First-principles data

Calculations on the W-for-In substitution with H introduced near the bixbyite In<sub>2</sub>O<sub>3</sub>(001)/amorphous Al<sub>2</sub>O<sub>3</sub> heterointerface (0.9 Å into the bixbyite In2O3 from interface 1) with HSE06 (remark: one site in one model; the passivant doesn't stay bonded at the defect; its depth differs with its charge; this method missed its lab check) yield a (+4/+3) charge-transition level measured from the valence-band top of bixbyite In<sub>2</sub>O<sub>3</sub> of 2.43 eV.